PBE0-D3(BJ)//ωB97X-D3(BJ) gives the gas-phase dissociative electron attachment e⁻ + Cr(CO)5(CNMe) → Cr(CO)5 + CNMe⁻ (as loosely held pieces) (CNMe: methyl isocyanide) (remark: not checked against measurements) a thermodynamic threshold energy at 0 K of 2.36 eV.